The (100) surface of Rh3Al (I4/mmm) (5.7 Å film) was studied in HSE (remark: doubtful: it includes the strain energy of another functional's geometry), where its surface energy equals 2.5 J/m2. A neutral Te-on-Pd antisite (12-fold site) in a sheet of Pd5SnTe2 (32-atom cell, from the pure elements) was studied in PET-OMAD-S (machine-learned potential), where its formation energy equals 2.4 eV.